BEEF-vdW run on Ag₅Pt [C2/m, monoclinic] (remark: doubtful: it includes the strain energy of another functional's geometry) finished: formation energy from the elements = 0.02 eV atom⁻¹
DFT-PBEsol run on Al₃BaPt₂Sr [Cm, monoclinic] finished: average volume per atom = 22.6 Å³/atom
DFT-HSE06 run on PdSr₂ [Pnma, orthorhombic] finished: computed bandgap energy = 0.00 eV
DFT-r2SCAN run on Nb₂TiV(110) surface [F-43m, cubic], 9.0 Å film finished: electron work function = 4.32 eV